Computed values

ordered In$_{0.5}$Ga$_{0.5}$P (space group R-3m) was studied in PET-OMat-S (machine-learned potential), where its heat of formation equals 0.01 eV/atom.
Within PET-OMat-S (machine-learned potential), Zn4SSeTe2 (space group Pm) is found to have a heat of formation of -0.59 eV/atom.